DFT results

O vacancy plus N close to the interface between SiO2 and a polar face of Al0.25Ga0.75N, interface 1, a-SiO2 on the metal face of Al0.25Ga0.75N(0001), 1.0 Å into the SiO2
functional: HISS
remark: one site in one model; includes a wider rearrangement of the stack; not checked against measurements
passivation reaction energy (negative if exothermic) exchanging atoms with N2 molecules (Fermi level at mid-gap of Al0.25Ga0.75N): 0.34 eV
passivation reaction energy (negative if exothermic) from NH3, releasing 3/2 H2 (Fermi level at mid-gap of Al0.25Ga0.75N): 1.57 eV

V_O+N near the a-Al2O3/ZnO(11-20) interface, d_int = 0.5 Å (in a-Al2O3, from interface #1)
functional: HISS
remark: one site in one model; a lower structure may be missing; includes a wider rearrangement of the stack; not checked against measurements
passivation reaction energy (negative if exothermic) exchanging atoms with N2 molecules (Fermi level at mid-gap of ZnO): 3.13 eV
passivation reaction energy (negative if exothermic) from NH3, releasing 3/2 H2 (Fermi level at mid-gap of ZnO): 4.36 eV

O vacancy with added N near the interface of orthorhombic Hf0.5Zr0.5O2(100) on amorphous Al2O3, d_int = 0.0 Å (in a-Al2O3, from interface #1)
functional: HISS
remark: one site in one model; a lower structure may be missing; not checked against measurements
passivation reaction energy (negative if exothermic) exchanging atoms with N2 molecules (Fermi level at mid-gap of orthorhombic Hf0.5Zr0.5O2): 2.10 eV
passivation reaction energy (negative if exothermic) from NH3, releasing 3/2 H2 (Fermi level at mid-gap of orthorhombic Hf0.5Zr0.5O2): 3.32 eV